Simulation summary

Calculations on Zr2Nb (space group P4/nmm) with optB86b-vdW yield a mean density of states in a window of roughly ±0.4 eV centred on E<sub>F</sub> of 1.472 states/eV per atom.

Calculations on the (0001) surface of rhombohedral Ag<sub>4</sub>In (space group R-3m) (11.7 Å film) with DFT (LDA) (remark: doubtful) yield a mean density of states in a window of roughly ±0.2 eV centred on E<sub>F</sub> of 0.371 states/eV per atom.

With r2SCAN+SOC, we obtain for trigonal MgYPt<sub>2</sub>Si<sub>2</sub> (space group P-3m1) a formation energy from the elements of -1.0 eV per atom.

Calculations on triclinic Mn<sub>10</sub>FeOs (space group P1) with DFT-PBEsol (remark: doubtful: the reference from which the result counts may be unsound) yield a formation energy from the elements of 0.0 eV per atom.

With DFT-PBEsol, we obtain for the (11-20) surface of KAuCl2 (space group P63/mmc) (12.4 Å film) a calculated E<sub>g</sub> (direct) of 3.439 eV.

Calculations on the (11-20) surface of rhombohedral NiCuAl<sub>2</sub> (space group R3m) (5.5 Å film) with DFT-PBEsol yield a vacuum work function of 4.5 eV.

With SG4, we obtain for the (10-10) surface of hexagonal Pt<sub>2</sub>Si<sub>3</sub> (space group P6<sub>3</sub>/mmc) (13.5 Å film) (remark: doubtful: it includes the strain energy of another functional's geometry) a surface energy σ of 2.1 J/m2.

Calculations on the (110) surface of TiPt2Al (space group P4/mmm) (6.0 Å film) with DFT-HSE06 yield a vacuum work function of 4.5 eV.

With HSE12s, we obtain for tetragonal Ra<sub>2</sub>GeO<sub>4</sub> (space group I4/mmm) a calculated E<sub>g</sub> (direct) of 4.455 eV.

With DFT-PBEsol, we obtain for the (010) surface of MgCd3SSe3 (space group Cm) (10.6 Å film) a VBM depth below vacuum of 5.9 eV.

Calculations on γ′-Ni<sub>3</sub>Al (space group Pm-3m) with DFT-HSE06 (remark: doubtful) yield a V/N of 11 Å³/atom.

Calculations on rhombohedral KLiTlSb (space group R3m) with DFT-r2SCAN yield a formation energy from the elements of -0.5 eV per atom.